Simulation summary

r²SCAN on HSE06 geometries run on wurtzite GaN (P63mc), B on Ga's site, charge +1, spin 1/2, about C3v symmetry, nucleus: Ga with 4 N at 1.93 to 1.94 Å, 1.93 Å from the atom with the most spin, mean of 3 alike (remark: the isotropic part lacks core polarization; in a test radical the isotropic part was over 25% off the all-electron value) finished: isotropic ⁶⁹Ga hyperfine coupling a = -100 MHz, axial ⁶⁹Ga hyperfine coupling b (A∥ = a + 2b) = -0.45 MHz
DD-PBE0 on HSE06 geometries run on monoclinic IGZO (P2/m), iron atom occupying a gallium lattice site (Fe_Ga), Ga and Zn ordered in rows, charge 0, spin 5/2, about Cs symmetry, nucleus: Ga with 5 O at 1.87 to 2.17 Å, 3.31 Å from the atom with the most spin, mean of 2 alike (remark: the isotropic part lacks core polarization) finished: isotropic ⁶⁹Ga hyperfine coupling a = 7.01 MHz, axial ⁶⁹Ga hyperfine coupling b (A∥ = a + 2b) = 0.78 MHz
DFT-HSE06 run on beta-Ga2O3 (C2/m), Al on Ga's site next to interstitial O, charge -1, spin 1/2, on the Ga site with 6 O at a mean 2.00 Å, about C1 symmetry, nucleus: Ga with 6 O at 1.93 to 2.15 Å, 2.54 Å from the atom with the most spin (remark: this charge is never the stable one; the isotropic part lacks core polarization) finished: isotropic ⁶⁹Ga hyperfine coupling a = -30.6 MHz, axial ⁶⁹Ga hyperfine coupling b (A∥ = a + 2b) = -0.83 MHz